crystal; case; functional; remark; isotropic hyperfine constant a(²⁹Si) [MHz]; anisotropic part b of the silicon-29 hyperfine interaction (where A∥ = a + 2b) [MHz]
beta-SiC; B_Si-V_Si pair, 3C polytype, charge -1, spin 1, about Cs symmetry, nucleus: Si with 4 C at 1.85 to 1.90 Å, 3.72 Å from the atom with the most spin, mean of 4 alike; HSE06; "the ground state is unsure; may be spin-contaminated; the isotropic part lacks core polarization"; 14.9; 0.34